Task: estimate the DD-r2SCAN result for an interstitial nitrogen atom in m-zirconia (total magnetic moment 1 μB for q = +4 and 0 μB for q = +3, metastable configuration at q = +4) (remark: one charge is never the lowest (negative U); such values missed their lab check).
Answer: ħΩ (charge +4, +4/+3 configuration coordinate) 33 meV, Franck–Condon energy E_FC in final charge state +3, from the ground-state geometry of initial charge state +4 1.35 eV, mean number of phonons emitted (Huang–Rhys factor) on relaxing in charge state +3 from the charge +4 geometry 32, ħΩ (charge +3, +4/+3 configuration coordinate) 37 meV and emission linewidth at 0 K for electron capture by the +4 charge state 0.59 eV

Task: estimate the DD-r2SCAN result for Fe on Mg's site in MgO (space group Fm-3m) (net spin 4 μB at charge +2 and 5 μB at charge +1) (remark: such values missed their lab check).
Answer: ħΩ (charge +2, +2/+1 configuration coordinate) 57 meV, Franck–Condon energy E_FC in final charge state +1, from the ground-state geometry of initial charge state +2 1.50 eV, mean number of phonons emitted (Huang–Rhys factor) on relaxing in charge state +1 from the charge +2 geometry 23, ħΩ (charge +1, +2/+1 configuration coordinate) 60 meV and emission linewidth at 0 K for electron capture by the +2 charge state 0.81 eV

Q: What does DFT (r2SCAN) give for boron replacing silicon adjacent to phosphorus replacing silicon in quartz (silica) (space group P3_221) (total magnetic moment 1 μB for q = +1 and 0 μB for q = 0, metastable configuration at q = 0) (remark: such values missed their lab check)?
A: The ħΩ (charge +1, +1/0 configuration coordinate) is 34 meV, the Franck–Condon energy E_FC in final charge state 0, from the ground-state geometry of initial charge state +1 is 0.88 eV, the mean number of phonons emitted (Huang–Rhys factor) on relaxing in charge state 0 from the charge +1 geometry is 17, the ħΩ (charge 0, +1/0 configuration coordinate) is 39 meV and the emission linewidth at 0 K for electron capture by the +1 charge state is 0.61 eV.